DFT results

| Compound | Space group | Method | Spectral width of the indefinite-permittivity range [eV] | Mean interband ε″ (800–2500 nm) |
|---|---|---|---|---|
| monoclinic yttrium hafnium arsenide Y5HfAs6 | C2/m | r2SCAN | 0.00 | 3.1 |
| tetragonal intermetallic ZnIn2 | I4/mcm | r2SCAN | 0.00 | 82 |
| tetragonal intermetallic Zr3Ni | P4/mmm | r2SCAN | 0.00 | 60 |
| orthorhombic strontium palladium arsenide SrPd4As2 | Cmmm | r2SCAN | 0.00 | 28 |
| Ag2Ga5Al5 | C2/m | r2SCAN | 0.00 | 115 |
| tetragonal intermetallic Hf3ZrPd2 | P4mm | r2SCAN | 0.00 | 30 |
| tetragonal strontium palladium gallium germanide Sr2Pd3Ga4Ge | P-4m2 | r2SCAN | 0.00 | 41 |
| Ca2Ag3Ge2 | C2/m | r2SCAN | 0.00 | 30 |
| orthorhombic intermetallic La3ScAu2 | Ibam | r2SCAN | 0.00 | 32 |
| trigonal intermetallic LaAu2Ga2Sn | P-3m1 | r2SCAN | 0.00 | 52 |
| monoclinic gold indium antimonide Au4InSb | P2/c | r2SCAN | 0.00 | 61 |
| orthorhombic intermetallic K2Au3 | Immm | r2SCAN | 0.62 | 7.0 |